First-principles data

dissociation step *Mo(CO)₂(NO) → *Mo(CO)₂ + *NO on the (321) facet of Mo by r²SCAN+rVV10//rev-vdW-DF2 (remark: the same calculation in rev-vdW-DF2 missed its lab check; the saddle has no imaginary mode on a rigid slab) → E<sub>TS</sub> − E<sub>IS</sub>, with the adsorbed reactant as initial state 0.71 eV
reaction RhCp(CO)2* → RhCp(CO)* + CO* on Rh(111) precovered with 1.9 (Cp) per nm², in-plane cell area 1.57 nm² by optB88-vdW//rev-vdW-DF2 (remark: the same calculation in rev-vdW-DF2 missed its lab check on clean surfaces' barriers) → E<sub>TS</sub> − E<sub>IS</sub>, with the adsorbed reactant as initial state 0.10 eV, apparent activation energy relative to the gas-phase reactant -3.13 eV, ΔE<sub>a</sub>,app (covered − clean), with gas-phase reference states -0.01 eV
the reaction Ir(MeCp)(cod)* → Ir(cod)* + (MeCp)* on Ir(111) precovered with 0.6 (MeCp) per nm², 1.61 nm² cell, cod: 1,5-cyclooctadiene by rev-vdW-DF2 (remark: this method missed its lab check on clean surfaces' barriers; the saddle is mainly another motion than the bond's breaking) → E<sub>TS</sub> − E<sub>IS</sub>, with the adsorbed reactant as initial state 1.11 eV
decomposition step of surface-bound cyclic C(CHC)CH(O)CHCHCHCH to cyclic C(CHC)CH(O)CCHCHCH plus adsorbed H on Ru(10-15) by rev-vdW-DF2 (remark: this method missed its lab check) → E<sub>TS</sub> − E<sub>IS</sub>, with the adsorbed reactant as initial state 1.56 eV